{"compound": "cubic perovskite CaNbO3", "space_group": "Pm-3m", "method": "r2SCAN", "Poisson's ratio (Hill average)": 0.340, "longitudinal speed of sound in a polycrystal [km/s]": 7.802, "transverse speed of sound in a polycrystal [km/s]": 3.846, "elastic Debye temperature [K]": 550.1}
{"compound": "ordered Mg0.75Zn0.25O", "space_group": "Pm-3m", "method": "PBEsol+D3(BJ)", "Poisson's ratio (Hill average)": 0.225, "longitudinal speed of sound in a polycrystal [km/s]": 8.587, "transverse speed of sound in a polycrystal [km/s]": 5.118, "elastic Debye temperature [K]": 804.6}
{"compound": "LaScHf2O7", "space_group": "Immm", "system": "C2 ordering, 67% unlike pairs", "method": "SevenNet-0 (machine-learned potential)", "Poisson's ratio (Hill average)": 0.322, "longitudinal speed of sound in a polycrystal [km/s]": 5.598, "transverse speed of sound in a polycrystal [km/s]": 2.868, "elastic Debye temperature [K]": 407.6}
{"compound": "NbMo", "space_group": "Pm-3m", "method": "PBE", "Poisson's ratio (Hill average)": 0.335, "longitudinal speed of sound in a polycrystal [km/s]": 5.896, "transverse speed of sound in a polycrystal [km/s]": 2.937, "elastic Debye temperature [K]": 383.3, "observed": "Nb0.5Mo0.5 (alloy, bcc, Im-3m): Debye temperature = 380 K (calorimetric)"}
{"compound": "vacancy-ordered double perovskite rubidium hexachlorostannate", "method": "PBEsol+D3(BJ)", "Poisson's ratio (Hill average)": 0.273, "longitudinal speed of sound in a polycrystal [km/s]": 3.081, "transverse speed of sound in a polycrystal [km/s]": 1.722, "elastic Debye temperature [K]": 191.7}
{"compound": "gallium sesquisulfide (Ga2S3)", "space_group": "P-3m1", "method": "PBE+D3(BJ)", "remark": "doubtful", "Poisson's ratio (Hill average)": 0.283}
{"compound": "cubic perovskite BiGaO3", "method": "r2SCAN", "Poisson's ratio (Hill average)": 0.275, "longitudinal speed of sound in a polycrystal [km/s]": 6.054, "transverse speed of sound in a polycrystal [km/s]": 3.375, "elastic Debye temperature [K]": 495.5}
{"compound": "tungsten (W)", "method": "PBE", "Poisson's ratio (Hill average)": 0.294, "longitudinal speed of sound in a polycrystal [km/s]": 5.133, "transverse speed of sound in a polycrystal [km/s]": 2.773, "elastic Debye temperature [K]": 364.3, "observed": "Poisson's ratio = 0.28 (wire), longitudinal speed of sound = 5174 m/s (bcc, 298 K), transverse speed of sound = 2887 m/s (293 K), Debye temperature = 310 K (3-layer polytype, calorimetric, fitted where Cm = half of 3R)"}